Computed values

MnRh6Sc [Pmmm, no. 47]; DFT (PBEsol); density of states within about 0.4 eV of the Fermi energy: 1.086 states/eV per atom; largest single-site spin moment (m_max): 2.943 μB
AgBaGaMg2 [I4mm, no. 107], substitutional strontium impurity at the barium site, substitution level 1/5; DFT (PBEsol); density of states within about 0.4 eV of the Fermi energy: 0.687 states/eV per atom
InBiO2 [R-3m]; DFT (PBEsol); density of states within about 0.4 eV of the Fermi energy: 0.142 states/eV per atom
MnMo2Ti [F-43m, no. 216], substitutional iron impurity at the manganese site, substitution level 1/8; HISS; density of states within about 0.4 eV of the Fermi energy: 0.627 states/eV per atom
CuF6Sb [Fm-3m, no. 225], substitutional niobium impurity at the antimony site, substitution level 1/4; DFT (r2SCAN) (remark: doubtful: the cells may differ in a second way, such as a distortion that only some of them made, so their differences needn't come from the stated change); density of states within about 0.4 eV of the Fermi energy: 0.276 states/eV per atom
BW2 [I4/mcm, no. 140], substitutional niobium impurity at the tungsten site, substitution level 1/16; r²SCAN+SOC; density of states within about 0.4 eV of the Fermi energy: 0.484 states/eV per atom
BaGa4Pd3 [P4/mmm, no. 123], substitutional gold impurity at the palladium site (8-fold site), 16.7% Au doping; DFT (LDA); density of states within about 0.4 eV of the Fermi energy: 0.427 states/eV per atom
Au3BaSi [P2_1/m, no. 11], substitutional lead impurity at the silicon site, substitution level 1/6; DFT (r2SCAN); density of states within about 0.4 eV of the Fermi energy: 0.347 states/eV per atom
Al3CuRu [I4mm, no. 107], substitutional nickel impurity at the ruthenium site, substitution level 1/5; DFT (PBEsol); density of states within about 0.4 eV of the Fermi energy: 0.328 states/eV per atom
Co2FeSi [Fm-3m, no. 225], substitutional copper impurity at the cobalt site, substitution level 1/16; DFT (PBEsol); density of states within about 0.4 eV of the Fermi energy: 1.040 states/eV per atom; spin polarization P close to the Fermi level: -64.21 %; M_tot per cell: 40.66 μB; largest single-site spin moment (m_max): 2.730 μB
sudovikovite (PtSe2), substitutional lead impurity at the platinum site, substitution level 1/9; v2-sregTM; density of states within about 0.4 eV of the Fermi energy: 0.146 states/eV per atom
PtNiAl2 [I-4m2]; MS2; density of states within about 0.4 eV of the Fermi energy: 0.263 states/eV per atom
GeTaW [P31m, no. 157], substitutional zirconium impurity at the tantalum site, substitution level 1/9; rev-vdW-DF2; density of states within about 0.4 eV of the Fermi energy: 0.463 states/eV per atom
Ge4HfPd4Zr3 [Cm, no. 8]; DFT (r2SCAN); density of states within about 0.4 eV of the Fermi energy: 0.252 states/eV per atom; energy of mixing ΔE_mix (reference states: ZrPdGe and HfPdGe, both in space group P63mc): -0.508 meV per atom
Fe9Hf2Sc [R-3m, no. 166], neutral vacancy on the iron sublattice (site 1 of 3), simulation box of 36 atoms; DFT (PBEsol) (remark: doubtful: it relaxed to a cell whose proportions differ from the given one's by over 8%); density of states within about 0.4 eV of the Fermi energy: 1.092 states/eV per atom; spin polarization P close to the Fermi level: -6.59 %; M_tot per cell: 35.2 μB; largest single-site spin moment (m_max): 1.809 μB
FeGeNi2O6 [R3, no. 146], substitutional antimony impurity at the germanium site, substitution level 1/4; DFT (r2SCAN) (remark: doubtful); density of states within about 0.4 eV of the Fermi energy: 0.229 states/eV per atom; spin polarization P close to the Fermi level: 97.69 %; M_tot per cell: 33 μB; largest single-site spin moment (m_max): 3.995 μB
L12 FeNi3, substitutional zinc impurity at the iron site, substitution level 1/8; DFT (r2SCAN); density of states within about 0.4 eV of the Fermi energy: 0.564 states/eV per atom; spin polarization P close to the Fermi level: -52.18 %; M_tot per cell: 38.18 μB; largest single-site spin moment (m_max): 3.203 μB
Zr5TaSi4 [P4/m], neutral H interstitial, 30-atom cell; hybrid DFT (HSE06); density of states within about 0.4 eV of the Fermi energy: 0.429 states/eV per atom
beta-MoGe2 [I4/mmm], Au substituting for Mo, 1 in 16; DFT (PBEsol); density of states within about 0.4 eV of the Fermi energy: 0.245 states/eV per atom
Ge3La2MgNi4 [P-4m2, no. 115], neutral native germanium interstitial, simulation box of 30 atoms; DFT (PBEsol) (remark: doubtful: a label or description may not fit the structure that was computed); density of states within about 0.4 eV of the Fermi energy: 0.622 states/eV per atom
CaMnSb2 [P4/nmm], neutral Sb vacancy (8-fold site), 32-atom cell; DFT (r2SCAN) (remark: not the ground state); density of states within about 0.4 eV of the Fermi energy: 0.518 states/eV per atom; spin polarization P close to the Fermi level: -20.48 %; M_tot per cell: 36.73 μB; largest single-site spin moment (m_max): 4.397 μB
RhIn5 [Pmma]; AM05; density of states within about 0.4 eV of the Fermi energy: 0.371 states/eV per atom
BCaNRu [P4/nmm, no. 129]; vdW-DF3-opt1; density of states within about 0.4 eV of the Fermi energy: 0.520 states/eV per atom
Al2Hf6N [Fm-3m, no. 225], neutral vacancy on the nitrogen sublattice, simulation box of 36 atoms; HSE12s; density of states within about 0.4 eV of the Fermi energy: 0.632 states/eV per atom
AlAu3Sr2Zn4 [P-4m2, no. 115], neutral native gold interstitial, simulation box of 30 atoms; AM05; density of states within about 0.4 eV of the Fermi energy: 0.428 states/eV per atom
AgCo4NbTi2 [P2/m, no. 10]; DFT (r2SCAN) (remark: doubtful); density of states within about 0.4 eV of the Fermi energy: 0.602 states/eV per atom; spin polarization P close to the Fermi level: 19.92 %; largest single-site spin moment (m_max): 1.294 μB; energy of mixing ΔE_mix (reference states: Ti3Co4Ag and Nb3Co4Ag, both in space group R-3m): -44.37 meV per atom
Sr5Tl3 [Fmmm]; hybrid DFT (HSE06); density of states within about 0.4 eV of the Fermi energy: 0.859 states/eV per atom
B6Fe2U [Immm, no. 71]; rMS-RPBEl; density of states within about 0.4 eV of the Fermi energy: 0.690 states/eV per atom; spin polarization P close to the Fermi level: 25.71 %; largest single-site spin moment (m_max): 1.171 μB
Ba3InSb2O9 [P-3m1]; DFT (r2SCAN); density of states within about 0.4 eV of the Fermi energy: 0.053 states/eV per atom
NbSnTe2SSe [Pm]; HSE06+D3(BJ); density of states within about 0.4 eV of the Fermi energy: 0.272 states/eV per atom
Cu2ZnZr2 [P4/mbm, no. 127]; BEEF-vdW; density of states within about 0.4 eV of the Fermi energy: 0.970 states/eV per atom
Fe6GaN2Ni [Fm-3m, no. 225], neutral vacancy on the nickel sublattice, simulation box of 40 atoms; DFT (r2SCAN); density of states within about 0.4 eV of the Fermi energy: 0.731 states/eV per atom; spin polarization P close to the Fermi level: -69.02 %; M_tot per cell: 61.53 μB; largest single-site spin moment (m_max): 2.516 μB